First-principles data

- InGaZnO4 quenched into the amorphous state at 270 K ps⁻¹, random O atom, in the absence of defects: r²SCAN with half a core hole (remark: such values missed their lab check; a learned potential made the glass) 1σ of the O K-edge XANES centroid (N = 64 sites) 0.31 eV, normalized first moment of the O K-edge XAS (528 to 548 eV, 1 eV broadening, aligned to the measured ZnO peak), averaged across the 3 sites with bonds to 2 Ga and 1 Zn 539.02 eV, E_centroid (O K-edge XAS, 528–548 eV, 1 eV broadening, calibrated to expt. ZnO peak, avg. of the 4 sites bonded to 3 Ga) 539.16 eV, normalized first moment of the O K-edge XAS (528 to 548 eV, 1 eV broadening, aligned to the measured ZnO peak), averaged across the 8 sites with bonds to 2 In and 1 Ga 538.69 eV, center of gravity of the O K-edge absorption from 528 to 548 eV (mean of the 3 sites coordinated to 2 In, 1 Ga and 1 Zn, with 1 eV broadening, energy scale calibrated to the measured ZnO peak) 538.62 eV, normalized first moment of the O K-edge XAS (528 to 548 eV, 1 eV broadening, aligned to the measured ZnO peak), averaged across the 3 sites with bonds to 2 In and 2 Zn 538.53 eV
- amorphous InGaZnO_x (In/Ga/Zn molar ratio 1/3/2), O atom (of those within 4 Å) whose 1s level changes most at an O vacancy (charge 0): r²SCAN with a full core hole (remark: such values missed their lab check; a learned potential made the glass; some sites include a lasting rearrangement of the glass) 1σ of the O K-edge XANES centroid (N = 32 sites) 0.21 eV, normalized first moment of the O K-edge XAS (528 to 548 eV, 1 eV broadening, aligned to the measured ZnO peak), averaged across the 10 sites with bonds to 2 Ga and 1 Zn 538.74 eV, normalized first moment of the O K-edge XAS (528 to 548 eV, 1 eV broadening, aligned to the measured ZnO peak), averaged across the 5 sites with bonds to 1 Ga and 3 Zn 538.74 eV, center of gravity of the O K-edge absorption from 528 to 548 eV (mean of the 4 sites coordinated to 1 In, 2 Ga and 1 Zn, with 1 eV broadening, energy scale calibrated to the measured ZnO peak) 538.56 eV, center of gravity of the O K-edge absorption from 528 to 548 eV (mean of the 3 sites coordinated to 1 In, 1 Ga and 1 Zn, with 1 eV broadening, energy scale calibrated to the measured ZnO peak) 538.62 eV